DFT results

## Hf2ZrS6 (P-31m)
PET-OMAD-S+D3(BJ) (machine-learned potential) results
energy of mixing ΔE_mix (reference states: HfS2 and ZrS2, both in space group P-3m1): 0.428 meV atom⁻¹